Computed values

Within DFT (PBEsol), the neutral rhodium self-interstitial (Rh_i) in SrRh4Ga6 (space group P-6m2, no. 187) (33-atom supercell) is found to have a DOS within ~0.4 eV of EF of 0.434 states/eV per atom.
Within r2SCAN meta-GGA, a (11-20)-cut slab of Sc2SnN (≈10-Å-thick layer with the outermost Sc substituted by Y, indices in the ordered crystal's lattice basis) is found to have a work function of 2.84 eV.